Calculations on the decomposition of CH<sub>3</sub>N* into CH<sub>3</sub>* and N* over Ni/Si-terminated NiSi(010) (lattice constants ordered b < a < c) with rev-vdW-DF2 yield a breaking C-N bond distance at the TS of 2.04 Å, a magnitude of the imaginary frequency at the transition state in the rigid-slab approximation of 436 cm⁻¹, a net adsorbate charge at the transition state from Bader analysis of -1.58 e and a ΔE<sub>ZPE</sub>‡ for the forward reaction of -0.10 eV.